Simulation summary

* gas-phase reaction MoOF4 + SiH3OH → Mo(OSiH3)(OH)F4, second reactant: a molecular model of a lone silanol, in its smallest model; surface modeled: silica: ωB97X-D3(BJ) Hirshfeld charge on the Mo in the first reactant 1.13 e, H-O distance (reacting bond in the second reactant) 0.96 Å, H-O Mayer bond order (reacting bond in the second reactant) 0.94
* the gas-phase addition MoO2Br2 + CH4 → Mo(CH3O)(OH)Br2: ωB97X-D3(BJ) Hirshfeld charge on the Mo in the first reactant 0.83 e, H-C distance (reacting bond in the second reactant) 1.10 Å, H-C Mayer bond order (reacting bond in the second reactant) 1.00
* the gas-phase oxidative addition Mo(CO)5 + SiH4 → MoH(SiH3)(CO)5: ωB97X-D3(BJ) Hirshfeld charge on the Mo in the first reactant 0.27 e, Si-H distance (reacting bond in the second reactant) 1.48 Å, Si-H Mayer bond order (reacting bond in the second reactant) 0.96, Hirshfeld charge on the Si in the second reactant 0.29 e
* gas-phase oxidative addition MoCp(CO)(NO) + HCl → MoHCpCl(CO)(NO): ωB97X-V Hirshfeld charge on the Mo in the first reactant 0.43 e
* the gas-phase reaction Mo(MeCp)(CO)(NO) + Si(OH)2(OSiH3)2 → MoH(OSi(OH)(OSiH3)2)(MeCp)(CO)(NO), second reactant: a molecular model of a geminal silanol; surface modeled: silica: ωB97X-D3(BJ) Hirshfeld charge on the Mo in the first reactant 0.43 e, H-O distance (reacting bond in the second reactant) 0.96 Å, H-O Mayer bond order (reacting bond in the second reactant) 0.93
* bimolecular gas-phase addition step SiH4 + MoO2F2 → MoH(O)(SiH3O)F2: ωB97X-D3(BJ) Hirshfeld charge on the Mo in the first reactant 1.10 e, Si-H distance (reacting bond in the second reactant) 1.48 Å, Si-H Mayer bond order (reacting bond in the second reactant) 0.96, Hirshfeld charge on the Si in the second reactant 0.29 e